Task: estimate the r2SCAN+rVV10 result for SnTe (space group Pnma) (at 3 GPa).
Answer: min. optical phonon freq. at Γ (imag. as negative) 24.41 cm-1

Task: estimate the PBEsol result for BaSnF₆ (space group Fm3̄m) (-0.8% biaxial strain in the (001) plane).
Answer: min. optical phonon freq. at Γ (imag. as negative) -37.53 cm-1, average ε_∞ 1.899, direction-averaged n(0) 1.378 and extraordinary minus ordinary refractive index -0.002

Task: estimate the PBEsol result for Mg₂CdO₃ (space group P3̄m1).
Answer: min. optical phonon freq. at Γ (imag. as negative) 125.6 cm-1, Tr(κ_L)/3 at 300 K 9.111 W/mK, κ_L perpendicular to c at 300 K 10.16 W/mK and mean phonon thermal conductivity κ_ph at 300 K, excluding phonon-isotope scattering 9.370 W/mK

Q: What does PET-OMat-S (machine-learned potential) give for Sr₂MnO₂Cl₂ (space group I4/mmm) (+1.6% uniaxial strain along [001], other dimensions held)?
A: The min. optical phonon freq. at Γ (imag. as negative) is 78.84 cm-1.